Calculated properties

TASK gives substitutional C at the Si site near the interface between SiO2 and the polar faces of 4H-SiC (amorphous SiO2 on 4H-SiC(000-1) (C face), interface no. 2, 2.3 Å from the interface into the SiO2, site with 4 O nearest neighbours) (remark: one site in one model; includes a wider rearrangement of the stack; involves a charge that breaks a bond of the interface's own; not converged with the cell's size; the same calculation in HSE06 missed its lab check) a defect level (0/-2) above EV of 4H-SiC of 1.83 eV.